DFT results

| crystal | space group | case | theory | computed minimum vertical band gap [eV] |
|---|---|---|---|---|
| Ba2GeO2Te2 | P21/m, No. 11 | (010) surface, film 9.6 angstroms in thickness | hybrid DFT (HSE06) | 2.175 |
| Ba2AuN | R3m | (11-20) surface, 4.0 Å film | DFT (r2SCAN) | 1.274 |